Calculations on a neutral copper interstitial defect (Cu(i)) in anti-La2O3-type Mg3Sb2 (30-atom cell, Sb-rich) with GGA-PBEsol (remark: doubtful: it includes the strain energy of another functional's geometry) yield an energy of formation of 0.74 eV.